Simulation summary

NbHf₃O₈ (P-4m2) by r2SCAN -> ΔHf -3.55 eV per atom
CoCaP₂O₇ (P-1) by PBE+U -> ΔHf -2.74 eV per atom